First-principles data

crystal & case & functional & remark & ¹⁷O quadrupolar coupling constant C_Q [MHz] \\
\hline
amorphous In-Ga-Zn-O (In:Ga:Zn = 2:1:2) & O atom (bonded to 3 In and 1 Zn at 1.98 to 2.24 Å), quenched structure 6, no defects & HSE06 on r2SCAN geometries & such values missed their lab check; a learned potential made the glass & 1.46 \\